Simulation summary

- tungsten interstitial in amorphous In2O3, in the +6 charge state, mean over the most stable site of each cell: r2SCAN (remark: this method missed its lab check; a learned potential made the glass) d_min(W–X), X = any neighbouring atom 1.77 Å